Within r²SCAN+rVV10, SbC2N2H5F6 (P2_1/c, monoclinic) is found to have a compression modulus of 19 GPa.
GaMoO3 (C2/c) was studied in r²SCAN+U, where its compression modulus equals 151 GPa.
Within r²SCAN+rVV10, Cd5OS4 (I-4, tetragonal) is found to have a compression modulus of 70 GPa.
DyIr2Si2 (I4/mmm, tetragonal) was studied in DFT (r2SCAN), where its compression modulus equals 191 GPa.
Within r²SCAN+rVV10, Ba4Ti3O10 (Fmm2) is found to have a compression modulus of 115 GPa.
Within DFT (r2SCAN), ordered Ba0.5Ca0.5Hg (Fm-3m, cubic) is found to have a compression modulus of 32 GPa.
ScGa3O6 (R3, rhombohedral) was studied in r²SCAN+U, where its compression modulus equals 216 GPa.
Within r²SCAN+rVV10, Nb3Si2 (P4/mbm, tetragonal) is found to have a compression modulus of 206 GPa.
Within r²SCAN+rVV10, ordered GaSb0.125As0.875 (F-43m, cubic) is found to have a compression modulus of 72 GPa.
CsRbS (P4/nmm, tetragonal) was studied in r²SCAN+rVV10, where its compression modulus equals 18 GPa.
La2Zn5Pb (Cmcm, orthorhombic) was studied in DFT (r2SCAN), where its compression modulus equals 69 GPa.
Within DFT (r2SCAN), tetragonal W5Si3 is found to have a compression modulus of 288 GPa.
Within DFT (r2SCAN), VFe14Ge (Cmmm, orthorhombic) is found to have a compression modulus of 161 GPa.
TlHgAs3S6 (P2_1/c, monoclinic) was studied in r²SCAN+rVV10, where its compression modulus equals 21 GPa.
Within DFT (r2SCAN), Th2Ru (C2/m) is found to have a compression modulus of 62 GPa.
Gd4C2I5 (C2/m, monoclinic) was studied in r²SCAN+rVV10, where its compression modulus equals 36 GPa.
Within r²SCAN+rVV10, ordered PbSe0.25S0.75 (R-3m, rhombohedral) is found to have a compression modulus of 59 GPa.
Sr5Bi3 (P6_3/mcm, hexagonal) was studied in DFT-PBEsol, where its compression modulus equals 30 GPa.
Mg2HgS3 (Cmc21) was studied in r²SCAN+rVV10, where its compression modulus equals 61 GPa.
ScPd2Sn2 (Pmmn) was studied in DFT (r2SCAN), where its compression modulus equals 107 GPa.
Within DFT (r2SCAN), spinel MgCr2O4 is found to have a compression modulus of 188 GPa. In the lab, it shows a bulk modulus of 189 GPa (spinel).
Within DFT (r2SCAN), Sc5Hf5Ge6 (Amm2, orthorhombic) is found to have a compression modulus of 117 GPa.
Sr2CuSi3 (Fmmm, orthorhombic) was studied in DFT (r2SCAN), where its compression modulus equals 67 GPa.
Within DFT (r2SCAN), Li6ZnGa2 (Cmcm, orthorhombic) is found to have a compression modulus of 33 GPa.